{"compound": "antipolar orthorhombic (Pbca) HfO2 with Sc on 12.5% of the cation sites and compensating vacancies on 3.12% of the O sites", "system": "clamped to the polar phase's (001) plane at -2% biaxial strain, in its own lowest orientation, one quasi-random Hf28Sc4O62 cell", "method": "PBEsol", "remark": "not checked against measurements", "min(a_pc, b_pc, c_pc) [angstrom]": 4.927, "intermediate pseudocubic lattice parameter [angstrom]": 5.098, "max(a_pc, b_pc, c_pc) [angstrom]": 5.223}
{"compound": "orthorhombic Hf0.5Zr0.5O2 (space group Pbca, antipolar)", "system": "0% biaxial strain relative to the polar phase's (101) plane, lowest-energy orientation for this phase, one Hf16Zr16O64 SQS cell", "method": "LDA", "remark": "not checked against measurements", "min(a_pc, b_pc, c_pc) [angstrom]": 4.997, "intermediate pseudocubic lattice parameter [angstrom]": 5.011, "max(a_pc, b_pc, c_pc) [angstrom]": 5.186}
{"compound": "HfO2 + 12.5 at.% La (cation basis), orthorhombic Pbca, antipolar, with 3.12% of O sites empty to balance the dopant charge", "system": "+2% biaxial strain relative to the polar phase's (001) plane, lowest-energy orientation for this phase, one Hf28La4O62 SQS cell", "method": "PBEsol", "remark": "not checked against measurements", "min(a_pc, b_pc, c_pc) [angstrom]": 4.996, "intermediate pseudocubic lattice parameter [angstrom]": 5.193, "max(a_pc, b_pc, c_pc) [angstrom]": 5.366}
{"compound": "aluminum and gadolinium co-doped monoclinic Hf0.5Zr0.5O2 (P21/c) on 3.12% and 3.12% of cation sites respectively, with 1.56% of O sites vacant for charge compensation", "system": "fully relaxed Hf15Zr15AlGdO63 supercell, one special quasi-random structure", "method": "LDA", "remark": "not checked against measurements", "min(a_pc, b_pc, c_pc) [angstrom]": 5.079, "intermediate pseudocubic lattice parameter [angstrom]": 5.155, "max(a_pc, b_pc, c_pc) [angstrom]": 5.219}
{"compound": "HfO2 + 6.25 at.% Sc (cation basis), orthorhombic Pbca, antipolar, with 1.56% of O sites empty to balance the dopant charge", "system": "+1% biaxial strain relative to the polar phase's (001) plane, lowest-energy orientation for this phase, one Hf30Sc2O63 SQS cell", "method": "LDA", "remark": "not checked against measurements", "min(a_pc, b_pc, c_pc) [angstrom]": 4.919, "intermediate pseudocubic lattice parameter [angstrom]": 5.027, "max(a_pc, b_pc, c_pc) [angstrom]": 5.226}
{"compound": "monoclinic (P21/c) HfO2 with La on 3.12% of the cation sites, Y on 3.12% of the cation sites and compensating vacancies on 1.56% of the O sites", "system": "stress-free, one quasi-random Hf30LaYO63 cell", "method": "PBEsol", "remark": "not checked against measurements", "min(a_pc, b_pc, c_pc) [angstrom]": 5.119, "intermediate pseudocubic lattice parameter [angstrom]": 5.201, "max(a_pc, b_pc, c_pc) [angstrom]": 5.290}
{"compound": "tetragonal (P42/nmc) ZrO2 with Mg on 3.12% of the cation sites, compensating vacancies on 1.56% of the O sites and uncompensated vacancies on 1.56% of the O sites", "system": "stress-free, one quasi-random Zr31MgO62 cell", "method": "HSE06", "remark": "not checked against measurements", "min(a_pc, b_pc, c_pc) [angstrom]": 5.071, "intermediate pseudocubic lattice parameter [angstrom]": 5.071, "max(a_pc, b_pc, c_pc) [angstrom]": 5.183}
{"compound": "monoclinic P21/c Hf0.25Zr0.75O2 with 12.5% cation-site Sc doping and 3.12% of O sites vacant for charge compensation", "system": "fully relaxed Zr21Hf7Sc4O62 supercell, one special quasi-random structure", "method": "r2SCAN+rVV10", "remark": "not checked against measurements", "min(a_pc, b_pc, c_pc) [angstrom]": 5.140, "intermediate pseudocubic lattice parameter [angstrom]": 5.191, "max(a_pc, b_pc, c_pc) [angstrom]": 5.287}